Crystal & Symmetry & Case & Theory & Result & experiment \\
\hline
Ba₂RhNi (112̄0) & R3m, No. 160 & 6.4 Å thin film & DFT (r2SCAN) & density of states within about 0.2 eV of the Fermi level 0.824 states/eV per atom; spin polarisation near the Fermi level -23.16 %; largest spin moment on one atom 0.306 μB & - \\
NbSn₂S₆ & P3̄1m, No. 162 & nanosheet, thickness 1 layer & HSE06+D3(BJ) & density of states within about 0.2 eV of the Fermi level 0.179 states/eV per atom & - \\
SrZnBiF & P4/nmm & - & hybrid DFT (HSE06) & volume 23.1 Å³/atom & - \\
ordered Hf₀.₆Ti₀.₄S₂ & C2/m, No. 12 & nanosheet, thickness 1 layer & BEEF-vdW & electron affinity 5.89 eV & - \\
Zr₂BN (1 0 0) & Cmcm, No. 63 & 8.3 Å thin film & vdW-DF & density of states within about 0.2 eV of the Fermi level 0.517 states/eV per atom & - \\
AlN & F-43m & - & DFT-PBEsol & calculated widest gap near the Fermi level 3.184 eV; calculated gap between filled and empty levels 3.184 eV & band gap 5.4 eV (zincblende, 298 K) \\
Rh8Ni & I4/mmm & (001) surface, 3.8 Å film & r2SCAN+SOC & density of states within about 0.2 eV of the Fermi level 2.138 states/eV per atom & - \\
W₄Ni₉ & R3̄m, No. 166 & neutral Ni-site vacancy (6-fold site), nickel-rich, 52 atoms/cell & DFT-PBEsol & formation energy 1.58 eV & - \\